{"compound": "dried amorphous SiO2, with strained, exposed Si and 1.4 free OH per nm²", "system": "Mg atom (bonded to 6 C, and to O of the surface) of intact adsorbed MgCp2, coverage 0.69 per nm²", "method": "r²SCAN ΔSCF on r²SCAN+rVV10 geometries", "remark": "not checked against measurements; one small patch, and a learned potential made the glass; the surface is metastable, as it has a lower form; partly dissociated, with a bond stretched by over 18%; at best metastable, as a reacted form is lower", "core-level Mg 2p3/2 binding-energy shift (relative to Mg bonded to 10 C in gaseous MgCp2) [eV]": 0.62, "initial-state part of the Mg 2p3/2 shift (relative to Mg bonded to 10 C in gaseous MgCp2) [eV]": 1.31, "final-state (screening) part of the Mg 2p3/2 shift (relative to Mg bonded to 10 C in gaseous MgCp2) [eV]": -0.69}